First-principles data

Within ωB97M-V/C-PCM//B3LYP-D4, the aqueous oxidation of the Si-Ge bond of Si(OH)3-GeH3 (a cluster model of SiGe) by H2O2 with HF (3 further explicit waters, etchant at 1 mol/L, its parts already together, an alternative to the lowest path found, multistep oxidation) (remark: this method missed its lab check; probably too high, as this functional overestimates saddles with a long O-O bond; ωB97M-V's barriers for Ge and SiGe are far above those from measured etch rates) is found to have a Gibbs free energy barrier at 25 °C (largest rise from the reactants or any preceding minimum) of 114.9 kJ/mol.
Within PBE0-D3(BJ)/SMD//B3LYP-D4, the aqueous oxidation of the Ge-H bond of GeH2(GeH3)-H (a cluster model of germanium) by H2O2 with F⁻ (microsolvated by 3 additional waters, 1 M etchant with its components preassociated, oxidation in a single step) (remark: this method missed its lab check; B3LYP-D4 and ωB97M-V disagree, so the saddle may be misplaced; ωB97M-V's barriers for Ge and SiGe are far above those from measured etch rates) is found to have a Gibbs free energy barrier at 25 °C (largest rise from the reactants or any preceding minimum) of 134.7 kJ/mol and a common logarithm of the transition-state theory (TST) rate per bond per second with 1 molar pre-associated etchant at 25 °C of -10.8.
Within DLPNO-CCSD(T)/CBS//B3LYP-D4 plus ωB97M-V/SMD solvation, the aqueous cleavage of the Si-C bond of SiF3-C≡CH (a cluster model of a low-k film, as made or after a plasma) by acid hydrolysis with H3O⁺ (3 additional explicit H₂O, etchant at 1 mol L⁻¹, associative reaction path) (remark: this method missed its lab check; probably too high, as the hydronium must stay beside the bond) is found to have a Gibbs free energy barrier at 25 °C (largest rise from the reactants or any preceding minimum) of 143.5 kJ/mol and a log10 of the pseudo-first-order Eyring rate constant per bond in s⁻¹ at 25 °C and 1 mol/L etchant of -12.4.
the aqueous cleavage of the Si-C bond of SiF3-CH2CH2SiH3 (a cluster model of SiC or SiCO) by acid hydrolysis with H3O⁺ (3 further explicit waters, etchant at 1 mol/L, associative path) was studied in ωB97M-V/SMD//B3LYP-D4 (remark: this method missed its lab check; probably too high, as the hydronium must stay beside the bond), where its Gibbs free energy barrier at 25 °C (largest rise from the reactants or any preceding minimum) equals 182.0 kJ/mol, its log10 of the pseudo-first-order Eyring rate constant per bond in s⁻¹ at 25 °C and 1 mol/L etchant equals -19.1 and its log_10 of the per-bond second-order Eyring rate constant (M⁻¹ s⁻¹) at 25 °C in the dilute limit equals -19.1.
Within LC-ωPBE-D3(BJ)/SMD//B3LYP-D4, the aqueous oxidation of the Ge-H bond in GeH3-H by H2O2 with HCl (microsolvated by 3 additional waters, 1 M etchant with its components preassociated, oxidation in a single step) (remark: this method missed its lab check; B3LYP-D4 and ωB97M-V disagree, so the saddle may be misplaced; ωB97M-V's barriers for Ge and SiGe are far above those from measured etch rates) is found to have a Gibbs free energy barrier at 25 °C (largest rise from the reactants or any preceding minimum) of 153.7 kJ/mol and a common logarithm of the transition-state theory (TST) rate per bond per second with 1 molar pre-associated etchant at 25 °C of -14.1.
Within ωB97M-V/C-PCM//B3LYP-D4, the aqueous cleavage of the Mo-O bond of MoO2(OH)-OMoO2OH (a cluster model of MoO3) by acetic acid (3 further explicit waters, etchant at 1 mol/L, a second alternative to the lowest path found, a path on which the metal first binds the new group) (remark: this method missed its lab check; the metal has fewer neighbors than in many solids, so may react far more easily than its film; the metal may hold too few waters; ωB97M-V's barriers on metals are below measured ones; forms with a further bridge, which can be much lower, were left out) is found to have a Gibbs free energy barrier at 25 °C (largest rise from the reactants or any preceding minimum) of 69.6 kJ/mol.
the aqueous cleavage of the Si-O bond of SiF3-OSi(OH)2F (a cluster model of SiO2) by water (helped by H3PO4) (3 further explicit waters, etchant at 1 mol/L, associative path) was studied in ωB97M-V/C-PCM//B3LYP-D4 (remark: this method missed its lab check; rough, as its top isn't a saddle), where its Gibbs free energy barrier at 25 °C (largest rise from the reactants or any preceding minimum, including off-path minima) equals 51.6 kJ/mol.
OH⁻-mediated Al–O bond scission in the Al2O3 model cluster AlF2(H2O)-OAl(OH)2(H2O) in water (3 extra explicit H2O, [etchant] = 1 M, hydrolysis pathway) was studied in LC-ωPBE-D3(BJ)/SMD//B3LYP-D4 (remark: this method missed its lab check; the metal has fewer neighbors than in many solids, so may react far more easily than its film; the metal may hold too few waters; ωB97M-V's barriers on metals are below measured ones; forms with a further bridge, which can be much lower, were left out), where its Gibbs free energy barrier at 25 °C (largest rise from the reactants or any preceding minimum) equals 19.7 kJ/mol and its log10 of the pseudo-first-order Eyring rate constant per bond in s⁻¹ at 25 °C and 1 mol/L etchant equals 9.3.
Within LC-ωPBE-D3(BJ)/SMD//B3LYP-D4, Ge(SiH3)(OH)2–SiH3 + H2O (aqueous Ge–Si cleavage, SiGe cluster model) (no further explicit solvent waters, etchant at 1 M, direct pathway, no adduct) (remark: this method missed its lab check; ωB97M-V's barriers for Ge and SiGe are far above those from measured etch rates) is found to have a Gibbs free energy barrier at 25 °C (largest rise from the reactants or any preceding minimum) of 195.0 kJ/mol and a log10 k (Eyring, per bond, k in s⁻¹, 25 °C, pure water) of -21.4.
Ge-Ge bond breaking by HF in aqueous germanium etching (cluster model Ge(OH)2F-GeH3) (extra explicit waters: 3, etchant: 1 M, mechanism: associative, path: alternative to the lowest found) was studied in PBE0-D3(BJ)/SMD//B3LYP-D4 (remark: this method missed its lab check; the vibrations don't confirm a saddle; ωB97M-V's barriers for Ge and SiGe are far above those from measured etch rates), where its Gibbs free energy barrier at 25 °C (largest rise from the reactants or any preceding minimum) equals 171.0 kJ/mol.
the reaction of H2O2 with SiF3–OSi(OH)3 (model compound for SiO2) in water that cleaves the Si–O linkage but not the reagent's O–O bond (3 additional explicit H₂O, etchant at 1 mol L⁻¹, associative reaction path) was studied in ωB97M-V/SMD//B3LYP-D4 (remark: this method missed its lab check), where its Gibbs free energy barrier at 25 °C (largest rise from the reactants or any preceding minimum) equals 56.1 kJ/mol, its log10 of the pseudo-first-order Eyring rate constant per bond in s⁻¹ at 25 °C and 1 mol/L etchant equals 3.0 and its log_10 of the per-bond second-order Eyring rate constant (M⁻¹ s⁻¹) at 25 °C in the dilute limit equals 3.0.
Si–O bond cleavage in Si(OH)3-OSn(OH)3 (tin silicate cluster model) by HF in aqueous solution (3 additional explicit H₂O, etchant at 1 mol L⁻¹, associative reaction path) was studied in r2SCAN-D4/SMD//B3LYP-D4 (remark: this method missed its lab check; the metal has fewer neighbors than in many solids, so may react far more easily than its film; the metal may hold too few waters; forms with a further bridge, which can be much lower, were left out), where its Gibbs free energy barrier at 25 °C (largest rise from the reactants or any preceding minimum) equals 39.6 kJ/mol and its log10 of the pseudo-first-order Eyring rate constant per bond in s⁻¹ at 25 °C and 1 mol/L etchant equals 5.8.
Within LC-ωPBE-D3(BJ)/SMD//B3LYP-D4, H3PO4 attack on the Sb-O bond of Sb(OH)2-OSb(OH)2 in water, Sb(OH)2-OSb(OH)2 being a cluster model of the native oxide of an III-V compound of Sb (extra explicit waters: 3, etchant: 1 M, mechanism: associative, path: alternative to the lowest found) (remark: this method missed its lab check; rough, as a constrained structure stands in for a saddle) is found to have a Gibbs free energy barrier at 25 °C (largest rise from the reactants or any preceding minimum) of 29.0 kJ/mol.
the aqueous cleavage of the Si-O bond of Si(OSiH3)2(OH)-OH (a cluster model of SiO2) by HF2⁻ with NH4⁺ (3 further explicit waters, etchant at 1 mol/L, its parts already together, associative path) was studied in ωB97M-V/SMD//B3LYP-D4 (remark: this method missed its lab check), where its Gibbs free energy barrier at 25 °C (largest rise from the reactants or any preceding minimum) equals 58.2 kJ/mol and its common logarithm of the transition-state theory (TST) rate per bond per second with 1 molar pre-associated etchant at 25 °C equals 2.6.
the splitting in aqueous solution, by the F⁻ anion with the NH4⁺ cation, of the Si–N bond in the Si(NH2)(OH)2-NHSiH3 cluster used to model silicon nitride (1 M pre-complexed etchant, +3 explicit H2O, associative route) was studied in r2SCAN-D4/SMD//B3LYP-D4 (remark: this method missed its lab check; probably overstates the barrier, as another protonated group would leave first; ωB97M-V's Si-N barriers are far below those from measured etch rates), where its Gibbs free energy barrier at 25 °C (largest rise from the reactants or any preceding minimum, including off-path minima) equals 51.7 kJ/mol and its common logarithm of the transition-state theory (TST) rate per bond per second with 1 molar pre-associated etchant at 25 °C equals 3.7.
Within r2SCAN-D4/SMD//B3LYP-D4, the aqueous cleavage of the Si-N bond of SiF3-NHSi(OH)3 (a cluster model of silicon nitride) by water (3 further explicit waters, in pure water, associative path) (remark: this method missed its lab check; ωB97M-V's Si-N barriers are far below those from measured etch rates) is found to have a Gibbs free energy barrier at 25 °C (largest rise from the reactants or any preceding minimum) of 16.2 kJ/mol and a log10 k (Eyring, per bond, k in s⁻¹, 25 °C, pure water) of 9.9.